DFT results

In-Ga-Zn oxide (amorphous, 3:1:1 metal atomic ratio), In atom (neighbours O at 2.11, 2.14, 2.16, 2.21, 2.28 and 2.44 Å; nearest metal Ga at 3.15 Å; 3.12 Å from the defect) at interstitial H (charge +1; as a hydroxyl; nearest metals Zn at 2.2 Å, In at 2.4 Å, In at 2.6 Å, Ga at 2.6 Å and In at 2.9 Å) by r2SCAN ΔSCF (remark: not checked against measurements; a learned potential made the glass; without the cell's charged background, about 0.2 eV higher per unit of positive charge) => EB(In 3d) − ⟨EB(In 3d, defect-free film)⟩ 0.26 eV
a-InZnO (In:Zn = 1:2), Zn atom (bonded to 4 O; 3.85 Å from the defect) at an O vacancy (charge 0; the missing O was bonded to 1 In and 3 Zn; nearest metals Zn at 1.6 Å, In at 1.6 Å, Zn at 2.2 Å, Zn at 2.8 Å and In at 3.3 Å) by DFT (r2SCAN) (remark: not checked against measurements; a learned potential made the glass; it may ionize in a larger cell; with the core hole its sign may differ) => Zn 1s binding energy shift in the initial-state approximation, relative to the Zn mean in the pristine film 0.16 eV, initial-state Zn 1s core-level binding energy shift relative to the same atom in the defect-free structure 0.16 eV
iridium (Fm-3m), substitutional cadmium (Cd(Ir)) by RPBE on r2SCAN geometries (remark: not checked against measurements) => solution energy of Cd relative to bulk Cd 1.14 eV
cubic yttrium(III) oxide (Ia-3), interstitial iron atom (Fe(i)), at the global minimum of its migration energy profile by hybrid DFT (HSE06) (remark: a rival form or path lies close; the supercell may bias an open shell's anisotropy; not checked against measurements) => lowest eigenvalue of the elastic dipole tensor in charge state 0 (positive for lattice expansion) 6.5 eV, median of the three elastic dipole tensor eigenvalues for the defect with charge 0 (positive when the crystal tends to expand) 6.5 eV, maximum eigenvalue of the elastic dipole tensor Pij for q = 0 (positive = expansive) 7.4 eV
non-polar orthorhombic (Pbcn) Hf0.5Zr0.5O2 with La on 6.25% of the cation sites and Cl on 3.12% of the anion sites, stress-free, one quasi-random Hf15Zr15La2O62Cl2 cell by r2SCAN+rVV10 => effective coordination number of La 6.8, average bond length of La 2.436 Å, effective coordination number of Hf 5.9, average bond length of Hf 2.103 Å, effective coordination number of Zr 5.6, average bond length of Zr 2.096 Å
Hf0.5Zr0.5O2:(Ca,W) in the polar Pca2₁ phase, on 3.12% and 3.12% of cation sites respectively, stress-free, one Hf15Zr15CaWO64 SQS, homogeneous ferroelectric reversal, oxygen shifting across the cation planes via the Pbcm phase by HSE06 on r2SCAN+rVV10 geometries (remark: not checked against measurements) => ferroelectric switching energy barrier 177.2 meV per formula unit
Ga2O3 (amorphous), O atom (bonded to 3 Ga; 3.97 Å from the defect) at an O vacancy holding two H (charge +2; as one H on metal and a hydroxyl; the missing O was bonded to 3 Ga; nearest metals Ga at 1.8 Å, Ga at 1.8 Å, Ga at 2.3 Å, Ga at 2.9 Å and Ga at 3.3 Å) by DFT (r2SCAN) (remark: such values missed their lab check; a learned potential made the glass) => C_Q (e²qQ/h) of ¹⁷O 6.11 MHz, quadrupolar asymmetry 0.44
Ag at the coincidence interface of Mo(110) with bcc Ta(110), one solute atom per 0.63 nm², matched at 9:8 surface cells, rotated by 19.5°, Ta strained by 1.1% and 1.1% by DFT (PBEsol) (remark: the same calculation in r2SCAN missed its lab check; an idealized interface, with no sites tried inside the Ta; an atom of the conductor has entered the other material) => Rice-Wang embrittlement energy per solute atom, signed negative for embrittlers and positive for cohesion enhancers, solute ending up on the Ta fracture surface -2.68 eV
pristine W(110) surface, reaction SiH3(NiPr2) → SiH3* + NiPr2* (dissociative adsorption), surface cell area 1.13 nm² by transition-state theory on r2SCAN+rVV10 (remark: this method missed its lab check on barriers) => log10 of the surface reaction rate constant in s⁻¹, starting from the adsorbed state, at 100 °C 5.7, log10 of the surface reaction rate constant in s⁻¹, starting from the adsorbed state, at 200 °C 7.2, log10 of the surface reaction rate constant in s⁻¹, starting from the adsorbed state, at 300 °C 8.2, log10 of the surface reaction rate constant in s⁻¹, starting from the adsorbed state, at 400 °C 8.9
unpassivated GaSb(110) surface, etch step (*Sb)2GaF → the surface without it + GaF(g) (GaF leaving; once the site has reacted with 1 HF), surface unit cell of 1.58 nm² by HSE06-D3(BJ)//r2SCAN+rVV10 (remark: not checked against measurements; it's only for a move to another site) => ΔE_rxn (to adsorbed products) 0.58 eV
(2×1) reconstruction of clean Si(001), band of the scissor of AsH2 bonded to Si (one mode per cell) at the reacting site after the step AsH3(g) → AsH2* + H* (at the two atoms of one dimer (bare Si and bare Sn)), 2.4 nm² supercell by DFT (PBEsol) (remark: the product may have lower forms) => harmonic frequency ω 921 1/cm
SiHCl3* → SiHCl2* + Cl* on CoSi2(111), Si-terminated, 1.3 iPr-amd nm⁻² precoverage, 1.49 nm² cell, iPr-amd: N,N'-diisopropylacetamidinate by harmonic transition-state theory on RPBE//rev-vdW-DF2 (remark: the reactant is unbound in this method, so this means little) => log10 kf(200 °C) in s⁻¹ -10.3, log10 kf(300 °C) in s⁻¹ -6.4, log10 kf(400 °C) in s⁻¹ -3.7
Ga-for-Ru substitution in amorphous Ru50Ti50, sample mean, one value per site by RPBE on r2SCAN geometries (remark: not checked against measurements; a learned potential made the glass; sites were chosen for an easy hop of the host's atom) => binding energy to a neighboring Ru vacancy (positive = attractive) -0.07 eV, hopping barrier to a neighbouring vacant Ru site 0.41 eV
a bilayer of GaSe-type Ga2SeTe (Se-Ga-Ga-Te from the bottom) on GaSe-type Ga2SeTe (Te-Ga-Ga-Se from the bottom) in AbbA BaaB stacking, sites lettered from the bottom, anions in capitals by rev-vdW-DF2 with spin-orbit coupling (remark: not checked against measurements) => valence band edge Ev at the zone centre relative to the vacuum above the top surface -4.982 eV, contribution of layer 1 from the bottom to the valence band maximum 50 %, contribution of layer 2 from the bottom to the valence band maximum 50 %, energy of the conduction band bottom at the zone centre with the top-side vacuum level set to zero -4.177 eV, contribution of layer 1 from the bottom to the conduction band minimum 50 %, contribution of layer 2 from the bottom to the conduction band minimum 50 %
the reaction CH3C* → CH3* + C* on Si-terminated HfSi(210) (axes b < c < a) by harmonic transition-state theory on r2SCAN+rVV10//rev-vdW-DF2 (remark: the same calculation in rev-vdW-DF2 missed its lab check on barriers; the surface itself rearranges) => log10(k_rev/s⁻¹) at 300 °C, per site at unit coverages 4.2
amorphous In-Ga-Zn oxide (In:Ga:Zn = 2:1:2), O atom (bonded to 1 In and 3 Zn; 2.53 Å from the defect) at interstitial H (charge -1; as a hydroxyl; nearest metals Zn at 2.4 Å, In at 2.5 Å, Zn at 2.7 Å, In at 2.9 Å and In at 3.0 Å) by LAK on r2SCAN geometries (remark: such values missed their lab check; a learned potential made the glass; it may ionize in a larger cell; metals trap two of the electrons, and in HSE06 such forms are almost never as stable as charge +1) => C_Q (e²qQ/h) of ¹⁷O -3.01 MHz